First-principles data

We ran PBE on SnSiO4 (space group C2) (+0.5% uniaxial strain along [010]) and found that its m_e* is 0.64 m₀.
When ScBi2FeO6 (space group R3) is calculated with PBEsol+U (remark: not the ground state), the hole eff. mass (directional harmonic avg.) is 1.607 m₀ and the maximum local spin moment is 4.242 μ_B.